* orthorhombic Pb<sub>3</sub>ZrTi<sub>2</sub>O<sub>9</sub> (space group Pmm2), neutral vacant oxygen site (Va<sub>O</sub>): r2SCAN total magnetic moment difference (cell with one vacancy minus perfect cell) 0.00 μ_B
* orthorhombic Cs<sub>2</sub>CoSiO<sub>4</sub> (space group Cmc2<sub>1</sub>), neutral vacant oxygen site (Va<sub>O</sub>): r2SCAN+U total magnetic moment difference (cell with one vacancy minus perfect cell) 0.00 μ_B
* tetragonal Nb<sub>4</sub>O<sub>5</sub> (space group P4<sub>2</sub>/nmc), neutral vacant oxygen site (Va<sub>O</sub>): r2SCAN total magnetic moment difference (cell with one vacancy minus perfect cell) 0.00 μ_B
* tetragonal Zn<sub>5</sub>SeS<sub>4</sub> (space group I-4m2), neutral vacant selenium site (Va<sub>Se</sub>): HSE06 total magnetic moment difference (cell with one vacancy minus perfect cell) 0.00 μ_B
* NaCa4Ti4NbSi5O25 (space group P1), neutral O vacancy: r2SCAN+U total magnetic moment difference (cell with one vacancy minus perfect cell) 0.00 μ_B
* cubic MgIrSb (space group F-43m), neutral vacant magnesium site (Va<sub>Mg</sub>): r2SCAN total magnetic moment difference (cell with one vacancy minus perfect cell) 0.00 μ_B
* cubic CdZn<sub>3</sub>Se<sub>4</sub> (space group P-43m), neutral vacant zinc site (Va<sub>Zn</sub>): r2SCAN+rVV10 total magnetic moment difference (cell with one vacancy minus perfect cell) 0.73 μ_B
* cubic V<sub>4</sub>SiSe<sub>4</sub>S<sub>4</sub> (space group F-43m), neutral vacant selenium site (Va<sub>Se</sub>): r2SCAN+rVV10 total magnetic moment difference (cell with one vacancy minus perfect cell) 0.00 μ_B
* Ag8Al3 (space group C2/m), neutral Al vacancy: r2SCAN total magnetic moment difference (cell with one vacancy minus perfect cell) 0.00 μ_B
* LiCd2InS4 (space group Cm), neutral S vacancy: HSE06 total magnetic moment difference (cell with one vacancy minus perfect cell) 0.00 μ_B
* kesterite-type Cu<sub>2</sub>ZnSiS<sub>4</sub>, neutral vacant copper site (Va<sub>Cu</sub>): r2SCAN total magnetic moment difference (cell with one vacancy minus perfect cell) 0.00 μ_B
* ScSbS3 (space group Pnma), neutral Sb vacancy: r2SCAN+rVV10 total magnetic moment difference (cell with one vacancy minus perfect cell) 1 μ_B
* SrPd3O4 (space group Pm-3n), neutral O vacancy: r2SCAN total magnetic moment difference (cell with one vacancy minus perfect cell) 0.00 μ_B
* monoclinic Sr<sub>2</sub>RuNbO<sub>6</sub> (space group P2<sub>1</sub>/c), neutral vacant oxygen site (Va<sub>O</sub>): r2SCAN total magnetic moment difference (cell with one vacancy minus perfect cell) 0.00 μ_B
* orthorhombic Ca<sub>2</sub>Ag<sub>5</sub> (space group Ibam), neutral vacant calcium site (Va<sub>Ca</sub>): r2SCAN total magnetic moment difference (cell with one vacancy minus perfect cell) 0.00 μ_B
* delafossite CuGaO<sub>2</sub> (space group R-3m), neutral vacant oxygen site (Va<sub>O</sub>): r2SCAN total magnetic moment difference (cell with one vacancy minus perfect cell) 0.00 μ_B